Computed values

Crystal, Space group, System, Functional, Remark, Result
CaB4O6F2, P-1, holes, r²SCAN + spin-orbit coupling, "The holes are so heavy that they may hop rather than move in bands, which the calculation assumes", "S (900 K, doping 1e+18 cm⁻³) 826 μV/K; S (900 K, doping 1e+19 cm⁻³) 627 μV/K; S (900 K, doping 1e+20 cm⁻³) 428 μV/K; S (900 K, doping 1e+21 cm⁻³) 225 μV/K"
MgCdTe2, P3m1, -, r²SCAN+rVV10 and r²SCAN, -, "largest squared electromechanical coupling factor for thickness-shear vibration 1.5 %; maximum e31,f 0.19 C/m²; (e31,f²/ε)_max 0.5 GPa"
Ba2NbO6Rh, "P6_3/mmc, no. 194", -, r²SCAN, -, root-mean-square displacement of Ba along one axis at 298 K 0.082 Å; root-mean-square displacement of Rh along one axis at 298 K 0.053 Å; root-mean-square displacement of Nb along one axis at 298 K 0.055 Å; root-mean-square displacement of O along one axis at 298 K 0.083 Å
K2Li2Se4U, "C2/m, no. 12", at a temperature of 300 K, r²SCAN+rVV10, -, "median phonon group velocity (heat-carrying modes, minimum-κ direction) 1.1 km/s; τ_median of heat carriers along the axis of smallest κ 11 ps"
SrSn, Cmcm, -, r²SCAN, -, ħΩ_p 2.5 eV; ⟨v_F²⟩^(1/2) 0.50 ×10⁶ m/s; total density of states at EF (spin up + spin down) 0.34 per eV per atom; dimensionless electron–phonon coupling (EPC) strength λ 0.25; λtr 0.25; λtr-weighted median phonon energy 12 meV
C8H16Ba2O14, "P-1, no. 2", -, r²SCAN+rVV10, -, average self-force constant of Ba 107 N/m; average self-force constant of H 254 N/m; average self-force constant of C 800 N/m; average self-force constant of O 462 N/m
MnO24P6Ta3, "P1, no. 1", -, r²SCAN+U, without LO-TO splitting, ω_max(Γ) 1292 1/cm
NdSbTe, "P4/nmm, no. 129", -, r²SCAN+rVV10, -, density of states at the Fermi energy including spin-orbit interaction 0.17 per eV per atom